First-principles data

α-quartz SiO2, Li–Mg complex (Li_i–Mg_Si), charge 0, spin 1/2, about C1 symmetry, nucleus: Si with 4 O at 1.59 to 1.67 Å, 1.67 Å from the atom with the most spin | r2SCAN on HSE06 geometries | local spin population from Voronoi analysis -0.012 electrons
zincblende GaAs, Ga–As complex (Ga_As–As_Ga), charge +1, spin 1/2, about Cs symmetry, nucleus: Ga with 1 Ga at 2.39 Å and 3 As at 2.45 to 2.47 Å, 2.39 Å from the atom with the most spin | DD-PBE0 on HSE06 geometries (remark: probably depends on the cell's size; sensitive to the k-mesh) | local spin population from Voronoi analysis 0.002 electrons
HfSiO4 [I41/amd], F on O's site next to La on Hf's site, charge -1, spin 1/2, about Cs symmetry, nucleus: Hf with 7 O at 2.07 to 2.22 Å and 1 F at 2.37 Å, 3.31 Å from the atom with the most spin | DFT-HSE06 (remark: this charge is never the stable one) | local spin population from Voronoi analysis 0.015 electrons | N_p↑ − N_p↓ in the atom's PAW sphere 0.001 electrons | d-orbital spin population in the atom's PAW sphere 0.016 electrons
diamond cubic Si [Fd-3m, no. 227], Se–Au complex (Se_Si–Au_Si), charge +2, spin 1/2, about Cs symmetry, nucleus: Si with 4 Si at 2.35 to 2.37 Å, 7.82 Å from the atom with the most spin, mean of 2 alike | r2SCAN on HSE06 geometries | local spin population from Voronoi analysis 0.020 electrons
antiferrodistortive TiSrO3, Co atom occupying a Ti lattice site, charge -1, spin 2, about C1 symmetry, nucleus: Ti with 6 O at 1.84 to 2.04 Å, 3.87 Å from the atom with the most spin, mean of 3 alike | DD-PBE0 on HSE06 geometries (remark: the ground state is unsure; some of the distortion may be the host's own) | local spin population from Voronoi analysis 0.013 electrons
monoclinic HfO2 [P21/c], C on O's site next to Nb on Hf's site, charge 0, spin 1/2, on the O site with 4 Hf at a mean 2.20 Å, about C1 symmetry, nucleus: Hf with 6 O at 2.03 to 2.25 Å and 1 C at 2.37 Å, 2.37 Å from the atom with the most spin | PBEsol on HSE06 geometries (remark: this charge is never the stable one) | local spin population from Voronoi analysis 0.062 electrons
β-SiC, Pt atom occupying a Si lattice site, 3C polytype, charge 0, spin 1, about Cs symmetry, nucleus: C with 4 Si at 1.88 to 1.89 Å, 4.76 Å from the atom with the most spin, mean of 4 alike, the lower in isotropic coupling's size of 2 such | r2SCAN on HSE06 geometries (remark: the ground state is unsure) | local spin population from Voronoi analysis 0.011 electrons
orthorhombic Si2N2O [Cmc21, no. 36], Mn atom occupying a Si lattice site, charge +1, spin 1, about C1 symmetry, nucleus: Si with 1 O at 1.61 Å and 3 N at 1.71 to 1.76 Å, 3.0 Å from the atom with the most spin, mean of 2 alike | r2SCAN on HSE06 geometries | local spin population from Voronoi analysis 0.009 electrons